When tetragonal TaPd$_{2}$Ga intermetallic (#123) is calculated with MACE-MPA-0 (machine-learned potential), the lowest q = 0 optical phonon frequency ν$_{opt}$ (minus sign if imaginary) is 83.26 cm-1.
We ran r2SCAN on orthorhombic CdZn$_{2}$Se$_{2}$Te (#36) and found that its direction-averaged hole mass m$_{h}$ (harmonic mean) is 0.289 m₀.
When rhombohedral lithium cadmium nitride (Li$_{4}$CdN$_{2}$) (#166) is calculated with PBEsol, the direction-averaged hole mass m$_{h}$ (harmonic mean) is 1.149 m₀, the Hill-averaged shear modulus G$_{H}$ is 43.20 GPa, the Young's modulus (Voigt–Reuss–Hill average) is 106.5 GPa, the elastic modulus C$_{11}$ is 120.5 GPa and the elastic modulus C$_{12}$ is 24.59 GPa.
When monoclinic lithium lanthanum ruthenium oxide (LiLa$_{2}$RuO$_{6}$) (#12) is calculated with LAK (remark: not the ground state), the computed electronic band gap is 1.3 eV.